Relaxed structures from a DFT study of B on Al's site next to Y on Al's site in AlN (P63mc)

They can include metastable forms, forms that only their symmetry keeps from distorting, and reference structures, such as a clean host or a free molecule. Many lattices were held, and may come from another functional. Learned potentials proposed many of the starting structures, and made any amorphous part.

A supercell with the defect (78 Al, 1 B, 80 N and 1 Y atoms, charge +1, net moment 1 μB), relaxed in HSE06:
160
Lattice="-12.4285 0 0 6.2142 -5.3817 9.9579 -1.5536 13.4542 0" pbc="T T T"
Al -6.224 1.771 0.013
Al -3.111 1.791 0.015
Al -7.771 4.485 0.006
Al -1.547 4.5 0.014
Al -12.418 7.186 0.003
Al -6.211 7.176 0.008
Al -3.102 7.177 0.003
Al -10.854 9.909 0.011
Al -9.357 12.514 0.01
N -4.678 -0.894 1.884
N -1.605 -0.876 1.862
N -11.129 -0.746 1.891
N -6.25 1.734 1.914
N -9.305 1.801 1.876
N -3.123 1.795 1.91
N -0.048 1.842 1.864
N -10.874 4.49 1.9
N -7.762 4.483 1.899
N -4.67 4.464 1.896
N -1.556 4.517 1.905
N -9.313 7.174 1.892
N -6.204 7.166 1.905
N -3.103 7.168 1.898
N 0.03 7.229 1.908
N -7.728 9.845 1.9
N -1.543 9.847 1.874
N -4.643 9.868 1.897
N -10.773 10.04 1.953
N -9.433 12.38 1.952
Al -7.814 0.836 2.497
Al -4.669 0.891 2.498
Al -1.568 0.908 2.487
Al -10.9 1.06 2.464
Al -9.309 3.605 2.488
Al -6.222 3.56 2.482
Al -3.108 3.597 2.488
Al -0.016 3.628 2.495
Al -10.866 6.288 2.49
Al -7.752 6.27 2.491
Al -4.655 6.258 2.485
Al -1.54 6.31 2.494
Al -9.25 8.938 2.495
Al -6.179 8.95 2.494
Al -3.104 8.949 2.488
Al 0.035 9.035 2.496
Al -7.719 11.618 2.495
Al -1.696 11.598 2.465
Al -4.685 11.657 2.487
B -10.329 11.34 2.621
N -8.971 -2 4.066
N -0.198 -1.916 4.318
N 1.551 1.143 4.315
N -6.134 -1.817 4.382
N -3.131 -1.801 4.384
N -7.788 0.872 4.391
N -4.659 0.894 4.397
N -1.546 0.896 4.39
N -9.296 3.637 4.386
N -6.212 3.568 4.386
N -3.102 3.59 4.391
N -0.021 3.64 4.389
N -7.743 6.266 4.389
N -4.66 6.254 4.389
N -1.55 6.299 4.392
N 1.559 6.29 4.389
N -9.251 8.901 4.383
N -3.128 8.923 4.385
N -6.188 8.953 4.39
N 0.014 8.998 4.389
Y 1.656 -0.95 4.817
Al -7.653 -0.921 4.943
Al 1.637 9.771 4.939
Al -4.634 -0.893 4.993
Al -1.603 -0.904 4.984
Al -6.214 1.787 4.979
Al -3.105 1.8 4.981
Al -9.305 1.868 4.983
Al -0.024 1.861 4.983
Al -7.741 4.489 4.984
Al -4.662 4.468 4.978
Al -1.565 4.51 4.985
Al 1.554 4.497 4.974
Al -9.293 7.133 4.984
Al -6.199 7.165 4.977
Al -3.12 7.152 4.983
Al 0.004 7.18 4.976
Al -7.727 9.843 4.979
Al -1.604 9.811 4.987
Al -4.651 9.86 4.98
N 3.114 -3.567 6.832
N -7.783 -0.912 6.836
N -6.209 -3.586 6.874
N -3.099 -3.589 6.887
N -0.009 -3.596 6.885
N -4.658 -0.893 6.885
N -1.553 -0.898 6.883
N -6.216 1.79 6.88
N -3.104 1.797 6.884
N 0.001 1.798 6.88
N 3.106 1.795 6.877
N -7.757 4.48 6.888
N -4.659 4.48 6.882
N -1.554 4.491 6.888
N 1.556 4.484 6.873
N -9.322 7.171 6.879
N -6.218 7.177 6.879
N -3.114 7.166 6.886
N -0.002 7.183 6.876
N 1.56 -0.906 7.025
Al -6.212 -1.791 7.459
Al -3.106 -1.793 7.474
Al -0.013 -1.804 7.507
Al 3.122 -1.802 7.526
Al -7.771 0.894 7.459
Al -4.658 0.901 7.472
Al -1.55 0.899 7.47
Al 1.551 0.909 7.503
Al -6.204 3.586 7.48
Al -3.105 3.592 7.475
Al 0.002 3.593 7.469
Al 3.109 3.592 7.467
Al -7.769 6.276 7.464
Al -4.671 6.276 7.461
Al -1.557 6.283 7.473
Al 1.548 6.277 7.459
Al -6.211 8.972 7.461
Al -3.111 8.952 7.485
Al 0.003 8.979 7.457
Al 3.11 8.971 7.451
N 4.647 -4.477 9.346
N -4.672 -4.469 9.363
N -1.562 -4.521 9.398
N 1.555 -4.479 9.36
N -6.219 -1.775 9.353
N -3.109 -1.791 9.369
N -0.017 -1.817 9.4
N 3.126 -1.8 9.402
N -4.657 0.903 9.371
N -1.549 0.898 9.37
N 1.556 0.906 9.393
N 4.669 0.905 9.363
N -6.186 3.605 9.394
N -3.107 3.6 9.385
N 0.007 3.587 9.368
N 3.111 3.587 9.364
N -7.784 6.281 9.365
N -4.697 6.294 9.365
N -1.569 6.278 9.382
N 1.538 6.276 9.356
Al -6.236 -3.567 9.927
Al -3.106 -3.584 9.942
Al 1.549 -0.904 9.948
Al -3.102 1.795 9.95
Al 4.663 4.481 9.938
Al -6.243 7.193 9.923
Al -0.007 7.179 9.941
Al 3.084 7.184 9.925
Al -4.661 -0.892 9.953
Al -1.538 4.479 9.955
Al 1.559 4.484 9.952
